Q: What does PBEsol give for Au₂Cu₂In₃Sn (Pmm2) (remark: doubtful: it includes the strain energy of another functional's geometry)?
A: The heat of formation is -0.11 eV per atom.

Q: What does PBEsol give for Ta₂Nb₂CN₃ (P3m1) (remark: doubtful: it includes the strain energy of another functional's geometry)?
A: The heat of formation is -1.18 eV per atom.

Q: What does PBE give for HfTiFe₂H₂ (Amm2)?
A: The heat of formation is -0.20 eV per atom.

Task: estimate the PBEsol result for Hf₂ZrTaO₈ (Amm2).
Answer: heat of formation -3.22 eV per atom

Task: estimate the MACE-MPA-0 (machine-learned potential) result for V₂RhCoGe₂ (Pmn2₁).
Answer: heat of formation -0.34 eV per atom

Task: estimate the r²SCAN result for TiSi₃O₈ (P-6m2) (ordering with P-6m2 symmetry, 50% of pairs unlike) (remark: doubtful: it includes the strain energy of another functional's geometry).
Answer: heat of formation -3.05 eV per atom

Q: What does LDA give for Li₂PbSnS₅ (P3m1)?
A: The heat of formation is -0.65 eV per atom.

Q: What does SevenNet-l3i5 (machine-learned potential) give for Li₃Ag₃H₅Br (P3m1) (remark: doubtful: it relaxed to a cell whose proportions differ from the given one's by over 8%)?
A: The heat of formation is -0.06 eV per atom.

Task: estimate the MACE-MPA-0 (machine-learned potential) result for Ga₇AlP₃As₅ (Cm).
Answer: heat of formation -0.40 eV per atom

In the lab, GaSb (F-43m) shows a formation enthalpy of -43.9 kJ/mol (298 K).
Task: estimate the PET-OMat-S (machine-learned potential) result for rocksalt gallium(III) antimonide.
Answer: heat of formation 0.07 eV per atom

Q: What does LDA give for HfWTiN₃ (Imm2) (remark: doubtful: it includes the strain energy of another functional's geometry)?
A: The heat of formation is -1.56 eV per atom.

Task: estimate the PBE+D3(BJ) result for TaMoSe₄ (P-3m1).
Answer: heat of formation -0.73 eV per atom

Task: estimate the PBE result for CuAu-ordered GaAlN₂.
Answer: heat of formation -0.89 eV per atom

Q: What does PBEsol give for Sn₄GeSeTe₄ (R3m)?
A: The heat of formation is -0.27 eV per atom.

Task: estimate the MACE-MPA-0 (machine-learned potential) result for In₂AlGaO₆ (R3).
Answer: heat of formation -2.09 eV per atom

Task: estimate the r²SCAN result for GeC5 (P3m1).
Answer: heat of formation 0.75 eV per atom

Task: estimate the rVV10 result for Pb₄C₃Ge (P3m1).
Answer: heat of formation 1.23 eV per atom

Q: What does PBE give for Ba₂TiTaO₆ (P4/mmm)?
A: The heat of formation is -3.06 eV per atom.

Task: estimate the r²SCAN+rVV10 result for Bi3SbTe6 (C2/m) (remark: doubtful: it includes the strain energy of another functional's geometry).
Answer: heat of formation -0.23 eV per atom

Q: What does MACE-MPA-0 (machine-learned potential) give for Zn₃Cd₃STe₅ (Pmmm)?
A: The heat of formation is -0.26 eV per atom.

Task: estimate the LDA result for SnPbSi (Pm) (remark: doubtful: it includes the strain energy of another functional's geometry).
Answer: heat of formation 0.28 eV per atom

Task: estimate the PBEsol result for TlBiO₃ (Pbcm).
Answer: heat of formation -0.62 eV per atom

Q: What does r²SCAN give for ZnSnN₂ (zinc tin nitride) (R3m)?
A: The heat of formation is 0.03 eV per atom.

Task: estimate the MACE-MPA-0 (machine-learned potential) result for Ni₃Ag₃Ga₂ (Pmmm).
Answer: heat of formation -0.02 eV per atom